Y₂CS in R3̄m by QSGW -> calculated VBM–CBM gap 0.71 eV
LaBr₄O₂(ClO₂) in P1̄ by r2SCAN+rVV10 -> crystal density 4.12 g/cm^3, cohesive energy 3.12 eV per atom
tetragonal LaVO₄ in I4₁/amd by r2SCAN -> calculated Eg^dir 3.47 eV
Sc2TaMoC4 in P63/mmc by r2SCAN -> enthalpy of formation -0.64 eV per atom